With LAK, we obtain for AlGa3S4I4 [Cm] (remark: doubtful: it includes the strain energy of another functional's geometry) a ΔE_mix vs. Pmn21 GaSI and Pmn21 AlSI of 0.233 meV per atom.